Computed values

Q: What does rev-vdW-DF2 give for a two-dimensional structure of PtSe2 (space group R-3m) (number of layers: 2)?
A: The IP is 5.46 eV.

Task: estimate the AM05 result for CrMn2Si (space group P4/mmm).
Answer: average DOS within approximately ±0.4 eV of the Fermi level 0.796 states/eV per atom

Task: estimate the PBEsol result for TaV2Co5 (space group I4/mmm).
Answer: a 3.600 angstrom, lattice parameter c 14.11 angstrom, density 10.49 g/cc, mean NN distance 2.478 angstrom and minimum distance between any two atoms 2.455 angstrom

Task: estimate the rev-vdW-DF2 result for HfTaTeSSe2 (space group C2/m).
Answer: average DOS within approximately ±0.4 eV of the Fermi level 0.408 states/eV per atom and ΔH_mix relative to HfTaS2Se2 (P2/m) and HfTaTe2Se2 (P2/m) 10.05 meV atom⁻¹

Task: estimate the r²SCAN+D3(BJ) result for substitutional zirconium on the hafnium site in HfTiSnS6 (space group P3m1) (substitution level 1/4).
Answer: a 3.582 angstrom, lattice parameter c 17.49 angstrom, mean distance between the dopant and its 6 nearest neighbours 2.547 angstrom and change in average atomic volume 0.177 %

Task: estimate the r²SCAN+rVV10 result for Mn2CoPd2Ni3 (space group Pmm2).
Answer: average DOS within approximately ±0.4 eV of the Fermi level 0.605 states/eV per atom, degree of spin polarisation around EF -45.12 % and largest on-site spin moment 3.958 μB

Q: What does HSE06 give for NbMo2Al8 (space group C2/m)?
A: The calculated bandgap energy is 0.00 eV.

Q: What does PBEsol give for Sc3Si5 (space group P-62m)?
A: The calculated bandgap energy is 0.00 eV.

Q: What does mBEEF give for K2CdSnS4 (100) (space group C2) (d_slab = 10.6 Å) (remark: doubtful: it includes the strain energy of another functional's geometry)?
A: The surface energy σ is 0.29 J m⁻².

Q: What does r²SCAN+rVV10 give for the (110) surface of Sc2MoMn (space group P4mm) (6.4 Å film)?
A: The average DOS within approximately ±0.2 eV of the Fermi level is 0.898 states/eV per atom.

Q: What does r2SCAN give for K3NiO2 (100) (space group P42/mnm) (d_slab = 9.0 Å)?
A: The largest on-site spin moment is 0.853 μB.

Task: estimate the r2SCAN result for a neutral H interstitial in PbPo (space group Fm-3m) (32-atom cell, Po-rich).
Answer: E_form 1.93 eV

Task: estimate the PBEsol result for Sc2Pd3Al (10-10) (space group P-3m1) (d_slab = 7.8 Å).
Answer: surface energy σ 1.59 J m⁻²

Task: estimate the r2SCAN result for Hg substituting for Al (next to 7 Al and 5 W) in W2MoAl8 (space group C2/m) (1 in 24).
Answer: a 9.190 angstrom, b-axis length 3.682 angstrom, lattice parameter c 9.998 angstrom, mean distance between the dopant and its 12 nearest neighbours 2.849 angstrom and change in average atomic volume 1.128 %

Q: What does SOGGA give for a neutral Sr vacancy in SrPd2Ga (space group P63/mmc) (32-atom cell)?
A: The average DOS within approximately ±0.4 eV of the Fermi level is 0.445 states/eV per atom.

Q: What does HSE06 give for ZrIn2Ga (100) (space group I4/mmm) (d_slab = 6.1 Å) (remark: doubtful: it includes the strain energy of another functional's geometry)?
A: The surface energy σ is 1.33 J m⁻².